Calculated properties

Crystal; System; Functional; Remark; Onset of the O K-edge absorption (where the cross-section reaches 0.25 Mb) [eV]; Centroid of the O K-edge absorption (over 528 to 548 eV) [eV]; Peak energy of the O K-edge absorption (the only peak) [eV]
InGaZnO4 in the amorphous state; "O atom (of a hydroxyl; neighbours Zn at 2.00 Å (which has 4 O), Zn at 2.03 Å (4 O), Zn at 2.04 Å (4 O); H at 0.978 Å; 0.98 Å from the defect) at interstitial H (charge +1; as a hydroxyl; nearest metals Zn at 2.3 Å, Zn at 2.6 Å, Zn at 2.6 Å, Zn at 2.7 Å and Ga at 2.8 Å), 1 eV broadening, energy scale calibrated to ZnO's measured peak"; LAK with a full core hole on r²SCAN geometries; "such values missed their lab check; a learned potential made the glass"; 533.76; 539.58; 538.0